First-principles data

Formula & Space group & Case & Method & Remark & Result & expt. \\
\hline
Ta2CrWN2 & P21/m & - & PBEsol & - & N(E) within ~0.4 eV of EF 0.316 states/eV per atom & - \\
trigonal Cu3Ag2Ru & No. 156 & - & WC & doubtful: it includes the strain energy of another functional's geometry & formation enthalpy 0.24 eV/atom & - \\
chrysene (C18H12) & - & - & r²SCAN+D3(BJ) & - & mh* (harmonic average over directions) 1.888 mₑ & - \\
cubic Fe11Si5 & No. 221 & - & LDA & doubtful: it includes the strain energy of another functional's geometry & formation enthalpy -0.49 eV/atom & - \\
cubic manganese monogermanide & No. 198 & +1.5% uniaxial strain along [001] & HSE06 & - & net spin moment 1.40 μB/atom & unstrained MnGe (B20, P213): saturation moment per atom = 0.95 μB (in a saturating field, 5 K, approximate; field-induced technical saturation above about 13 T, helimagnet, magnetization curves) \\
trigonal dimagnesium silicate & No. 164 & -2.25% uniaxial strain along [1-100] & AM05 & - & calculated energy gap 4.89 eV & unstrained Mg2SiO4 (forsterite, Pnma): band gap = 8.8 eV (298 K, approximate value) \\
monoclinic Cu9Ni & No. 8 & - & PBEsol & - & formation enthalpy 0.01 eV/atom & - \\
Pt5Cu7 & Cm & +3% biaxial strain in the (001) plane, other dimensions held & r2SCAN & - & average distance from each atom to its closest neighbor 2.625 Å; shortest Pt nearest-neighbour distance 2.601 Å; largest Pt–ligand distance in the first coordination shell 2.836 Å & - \\
monoclinic HfCs2F4Br2 & No. 12 & - & PBEsol & doubtful & CBM effective mass 0.83 mₑ & - \\
rhombohedral Co4Ti3Mg & No. 166 & - & PBEsol & without LO-TO splitting & top zone-centre optical mode 347 1/cm & - \\
tetragonal Sn2La2O5Se2 & No. 139 & - & r2SCAN & - & atomic volume 18.6 A^3/atom & - \\
C9H7P3 & P-1 & -1% biaxial strain in the (001) plane & r²SCAN+D3(BJ) & - & CBM effective mass 1.62 mₑ & - \\
hexagonal Al3NiCuIrY3 & No. 189 & - & SevenNet-0 (machine-learned potential) & - & B0 91 GPa & - \\
rhombohedral Mn2CdMgTe4 & No. 160 & - & HSE12s & not the ground state & calculated energy gap 1.98 eV & - \\
triclinic C16H4Cl4N4 & No. 2 & at 4 GPa & LDA & doubtful & mh* (harmonic average over directions) 1.487 mₑ & - \\
tetragonal Bi3Ca7O2 & No. 139 & +2.4% biaxial strain in the (001) plane, other dimensions held & MS-PBEl & - & calculated energy gap 0.00 eV & - \\